Calculated properties

[DFT-r2SCAN] In₄AlN₂As₃ (11-20) in R3m, no. 160, 3.9 Å thick: ionization potential = 5.34 eV
[r2SCAN+rVV10] RbFeSe₂ in C2/c, no. 15, neutral Se monovacancy, 32-atom supercell: computed widest gap near the Fermi level = 0.954 eV, computed gap between filled and empty levels = 0.954 eV